Calculated properties

wurtzite AlN with 8.33% Lu on the cation sublattice, Al44Lu4N48 SQS (one configuration), (0001) film strained biaxially by -3%, homogeneous +P to -P or reverse switching through the layered hexagonal structure / r2SCAN+rVV10 / volume per cation at the transition state: 19.06 Å³ / axial ratio c/a at the transition state: 1.533 / calculated VBM–CBM gap (at the transition state): 3.49 eV
non-crystalline InGaZnO4 formed by cooling at 3 kelvin per picosecond, Ga atom (bonded to 4 O at 1.79 to 1.91 Å), no defects, quench #2 / r2SCAN (remark: such values missed their lab check; a learned potential made the glass; the sign means little, as η is near 1) / ⁷¹Ga quadrupole coupling constant (C_Q): -12.2 MHz / ηQ: 1
aluminum(III) oxide in #167, corundum-type, isotropic in-plane tensile strain in (11-20), zero stress normal to the plane / RPBE (remark: not checked against measurements; in r2SCAN an instability sets in before the peak) / ideal biaxial strength (first maximum of the true stress): 26.8 GPa / engineering strain at the ideal biaxial strength: 12 %
Ca-doped tetragonal (P42/nmc) Hf0.5Zr0.5O2 with Ca on 3.12% of cation sites and compensating vacancies on 1.56% of O sites, -1% biaxial strain relative to the polar phase's (111) plane, lowest-energy orientation for this phase, one Zr16Hf15CaO63 SQS cell / r2SCAN+rVV10 (remark: the tetragonal cell is distorted, and is tetragonal only on average) / effective coordination number around O: 3.4 / average bond distance of O to its bonded neighbors: 2.143 Å
OH-terminated amorphous HfO2 (6.7 OH nm⁻²), reaction Hf(NMe2)4 → HfC8H24N4(H)* (in which the surface's O-H bond parts, with what it took from the surface in brackets; Hf(NMe2)4 = tetrakis(dimethylamido)hafnium) at a full inhibitor layer of methoxytrimethylsilane (bound by SiMe3(OMe) + H* → SiC3H9* + CH4O; 2.5 per nm²), 1.19 nm² supercell, gas pressure 10 Pa / transition-state theory on ωB97M-V//r2SCAN+rVV10 (remark: not checked against measurements; a product has no bond to the surface, and might desorb; an unconfirmed saddle; one patch of a glass that a learned potential made; the product can fall back, so it assumes a further step that takes 1 s; with estimated vibrations) / log10 of the site-normalised net rate (s⁻¹) at 150 °C, parallel reactions not considered: -12.2 / log10 of the site-normalised net rate (s⁻¹) at 250 °C, parallel reactions not considered: -13.9 / log10 of the site-normalised net rate (s⁻¹) at 350 °C, parallel reactions not considered: -15.0
diamond cubic Si in Fd-3m, S on Si's site next to interstitial H, charge +1, C3v symmetry, local vibrational mode: the highest of 2, mainly a stretch of Si-H / r2SCAN / kinetic energy distribution (KED) fraction for the H atom in the defect: 0.97 / kinetic energy fraction of the mode localized on a Si neighbor at 1.51 Å from the defect H: 0.03 / angle between ⟨111⟩ and the displacement of the defect H atom: 0 deg
iridium in #225, substitutional I impurity / r2SCAN + defect scattering theory / specific residual resistivity (dilute limit): 5.65 μΩ cm per at.%
bare Ru(0001), reaction Ru(cymene)(chd) → C16H21Ru* + H* (by C-H scission; Ru(cymene)(chd) = (1,3-cyclohexadiene)(p-cymene)ruthenium) at a full inhibitor layer of aniline (bound by aniline → C6H6N* + ½ H2; 1.9 per nm²), 1.57 nm² cell / r2SCAN+rVV10 (remark: not checked against measurements) / ETS − E(separated reactants): -0.22 eV / ETS − EIS, with the adsorbed state as initial state (IS): 0.98 eV / ΔETS, inhibited minus uninhibited surface, each at its best site: 2.15 eV / E(adsorbed products) − E(separated reactants): -0.91 eV
OH-terminated α-cristobalite SiO2(101) (single silanols, 4.9 OH/nm²), reaction OH* + aniline → NHPh* + H2O, 1.63 nm² supercell, gas pressure 10 Pa / transition-state theory on ωB97M-V//r2SCAN+rVV10 (remark: r2SCAN+rVV10 missed its lab check on sticking probabilities) / log10 of the site-normalised net rate (s⁻¹) at 150 °C, parallel reactions not considered: -12.7 / log10 of the site-normalised net rate (s⁻¹) at 250 °C, parallel reactions not considered: -10.6 / log10 of the site-normalised net rate (s⁻¹) at 350 °C, parallel reactions not considered: -9.1 / log10 of the site-normalised net rate (s⁻¹) at 450 °C, parallel reactions not considered: -8.1
Cs (single atom) / free-standing 1L h-BN with one V_N / HSE06+rVV10 on r2SCAN+rVV10 geometries (remark: the same calculation in r2SCAN+rVV10 missed its lab check) / binding energy at the most stable site, relative to the free atom (positive = bound): 1.40 eV / energy at the penetration transition state, referenced to the free atom: 8.82 eV / energy relative to an adatom on the pristine sheet at its deepest site: -1.12 eV / transition-state energy for passing through the sheet, relative to an adatom on the pristine sheet: 9.10 eV
Pca2₁ ZrO2 with 3.12% Ba on cation sites, compensated by vacancies on 1.56% of O sites, (001) growth plane, +2% biaxial strain, disorder represented by a single quasi-random Zr31BaO63 supercell / r2SCAN+rVV10 (remark: not checked against measurements) / lattice constant a: 5.397 Å / lattice constant b: 5.164 Å / c-axis length: 5.052 Å
RhSn2 in Cmce, r2SCAN structure, axes b < c < a / HSE06 / mean Fermi velocity vF: 7.82 ×10⁵ m/s
non-crystalline In2O3, reaction In-O + H2O → In-OH + H-O of one molecule with one In-O bond, at one 2.15 Å bond picked as typical, with the attacked In bonded to 5 O, and the leaving O to 4 In at angles of 96°, 102° and 110° to the bond, before the molecule comes / r2SCAN+rVV10 (remark: a learned potential made the glass) / partial charge of the attacked indium from Bader analysis: 1.91 e / Bader charge on the leaving O atom: -1.28 e
amorphous TiO2 with 4.1 OH per nm², carrying the product of O-H* + Ru(EtCp)2 → O-Ru(EtCp)* + EtCpH, reaction Ru(EtCp)* + H2 → RuH(EtCp)* + H* (with that H on an atom that held the fragment), 1.46 nm² cell, gas at 10 Pa / transition-state theory on r2SCAN+rVV10 (remark: not checked against measurements; one patch of a glass that a learned potential made) / base-10 logarithm of the reverse rate coefficient in s⁻¹ at 250 °C: 4.8
two-atom system of uncharged As and Ag in free space, lowest-lying state found, central collision (b = 0), energy in the centre-of-mass frame / scalar-relativistic PBE0 (remark: not checked against measurements) / apsis of the collision at 1000 eV: 0.638 Å / apsis of the collision at 3000 eV: 0.4599 Å
GaN (wurtzite), Zn content 4.17% and Sn content 4.17% of cation sites, zero external stress, random alloy modelled by one Ga44Zn2Sn2N48 SQS / PBEsol (remark: the same calculation in HSE06 missed its lab check) / calculated VBM–CBM gap (counting any defect levels): 1.49 eV
thermal Mo ALD on Mo(110) (MoO2(acac)2/purge/Zn(C2H5)2/purge), doses: 10 Pa for 2 s then 100 Pa for 10 s, with 5 s purges, acac: acetylacetonate / a mean-field microkinetic model on r2SCAN+rVV10//rev-vdW-DF2 (worse than guessing on published processes) (remark: this model missed its lab check; the model has no sink for the precursor's carbon, so any that stays limits growth; no growth of Mo, with solid C favoured; that may be false, as this functional puts deposition too far uphill; not yet steady; the outcome rests on a by-product's vapour pressure, which is very unsure) / net growth per cycle (GPC) of Mo at 200 °C: 0.00 atoms/nm²
interstitial H at the coincidence interface of Si-terminated CoSi2(111) with Ti(0001), one solute atom per 0.86 nm², matched at 7:12 surface cells, rotated by 10.9°, Ti strained by -2.2% and -2.2% / r2SCAN (remark: not checked against measurements; an idealized interface, with no sites tried inside the Ti; the partner has distorted; the fracture surfaces are metastable; the host has moments that may be an artifact; the interface was relaxed in a higher electronic state; the conductor would break within itself first) / free-surface segregation energy from an interstitial site in bulk CoSi2 (negative if bound) (solute on the Ti fracture surface): -2.12 eV
a-In-Zn-O (cation ratio In:Zn = 5:1), Zn atom (neighbours O at 1.88, 1.98, 1.98 and 2.05 Å; H at 1.75 Å; nearest metal In at 2.91 Å; 1.75 Å from the defect) at interstitial H (charge 0; as H on metal; nearest metals Zn at 1.7 Å, In at 2.1 Å, In at 3.0 Å, In at 3.1 Å and In at 3.2 Å) / HSE06 on r2SCAN geometries (remark: a learned potential made the glass; the structure isn't a minimum in HSE06; the isotropic part lacks core polarization; this form is never the stable one in HSE06) / ⁶⁷Zn isotropic hf coupling: -77.4 MHz / principal ⁶⁷Zn hyperfine coupling constant of smallest magnitude: -65.4 MHz / principal ⁶⁷Zn HFCC (middle in magnitude): -70.9 MHz / largest-magnitude ⁶⁷Zn A-tensor principal component: -95.9 MHz
LaRh2Si2 in #139, r2SCAN lattice parameters and atomic positions / HSE06 / ρλ along the a axis at constant λ: 25.0 ×10⁻¹⁶ Ω m² / ρ₀λ product along c (constant mean free path approximation): 11.3 ×10⁻¹⁶ Ω m² / resistivity × mean free path (constant MFP, based on direction-averaged conductivity): 17.8 ×10⁻¹⁶ Ω m²
pristine W(110), ordered monolayer of the alkyne C20H38 (R-C≡CH → RCC* + ½ H2, R = octadecyl), molecular coverage 3.54 nm⁻², 1 per periodic cell / optB88-vdW on rev-vdW-DF2 geometries (remark: not checked against measurements) / monolayer formation energy per molecule from the uncoated substrate and the vapor (negative values favorable): -5.67 eV
Ti2Rh in #139 / r2SCAN (remark: not checked against measurements) / ballistic conductance per unit area across the (001) plane: 0.404 ×10¹⁵ S/m² / ballistic conductance per unit area across the (100) plane: 0.584 ×10¹⁵ S/m² / ballistic conductance per unit area across the (110) plane: 0.508 ×10¹⁵ S/m² / ballistic conductance per unit area across the (101) plane: 0.564 ×10¹⁵ S/m² / ballistic conductance per unit area across the (111) plane: 0.511 ×10¹⁵ S/m² / average Sharvin conductance per unit area over all plane orientations: 0.501 ×10¹⁵ S/m²
titanium monosilicide in #62, isolated 0.73 nm thick (010) slab, decomposed using atomic-sphere projections, conduction along [001] at 300 K, film of 4 atomic planes / r2SCAN / relative contribution of atomic layer 1 from the top (titanium and silicon) to the ballistic conductance: 34.4 % / relative contribution of atomic layer 2 from the top (titanium and silicon) to the ballistic conductance: 15.6 %